H-terminated Si(110) surface, one H atop each top Si atom, after I substitution of 2.4 H nm⁻², reaction H(surface) + HI(g) → I(surface) + H2(g), cell area 1.25 nm² by HSE06//r²SCAN+rVV10 (remark: r2SCAN+rVV10 missed its lab check on metals) → mean ΔE_rxn from zero up to this coverage -0.62 eV, mean ΔE_rxn from 0.8 nm⁻² up to this coverage -0.61 eV
rearranged m-ZrO2(001) slab with HF adsorbed on the bare surface at an areal density of 16.8 nm⁻², reaction HF(g) → HF(surface, split or whole), cell area 1.07 nm² by r²SCAN+rVV10 (remark: not checked against measurements; a rebuilt layer, which a real surface needn't reach) → mean ΔE_rxn from zero up to this coverage -1.54 eV, mean ΔE_rxn from 11.2 nm⁻² up to this coverage -1.03 eV
α-quartz SiO2(10-10) with 7.6 vicinal silanols per nm², after adsorbing 0.8 HCl per nm², reaction HCl(g) → HCl(surface, split or whole), 1.31 nm² cell by r²SCAN+rVV10 (remark: not checked against measurements) → mean ΔE_rxn from zero up to this coverage -0.40 eV
tetragonal SrTiO3(001) with TiO2 termination, initially bare, after uptake of 2.5 HCl/nm², reaction HCl(g) → HCl(surface, split or whole), cell area 1.21 nm² by RPBE//r²SCAN+rVV10 (remark: not checked against measurements) → mean ΔE_rxn from zero up to this coverage -1.20 eV, mean ΔE_rxn from 0.8 nm⁻² up to this coverage -1.11 eV
initially unpassivated, dimerized germanium (100) in the buckled p(2×2) structure, after adsorbing 7.8 iodine atoms per nm², reaction 1/2 I2(g) → I(surface), cell area 1.28 nm² by rev-vdW-DF2//r²SCAN+rVV10 (remark: r2SCAN+rVV10 missed its lab check on metals; a rebuilt layer, which a real surface needn't reach) → mean ΔE_rxn from zero up to this coverage -1.16 eV, mean ΔE_rxn from 6.2 nm⁻² up to this coverage -0.31 eV
reorganized amorphous Si3N4 surface with NH2 and NH terminations after HF adsorption to a coverage of 1.7 nm⁻², reaction HF(g) → HF(surface, split or whole), cell area 1.16 nm² by RPBE//r²SCAN+rVV10 (remark: not checked against measurements; a rebuilt layer, which a real surface needn't reach; its edge-sharing tetrahedra may be unusually reactive; one patch of a glass that a learned potential made; the starting surface has a lower form) → mean ΔE_rxn from 0.9 nm⁻² up to this coverage -1.80 eV